Computed values

With the learned potential PET-MAD (on structures that it relaxed and DFT didn't), we obtain for NaAg4GaO4 (space group C2221) (ion: Ag, by: vacancy) an activation energy for Ag vacancy hopping (machine-learned force field) of 0.49 eV and a 3D percolation barrier for silver vacancy hopping, computed with a machine-learning force field (MLFF) of 0.52 eV.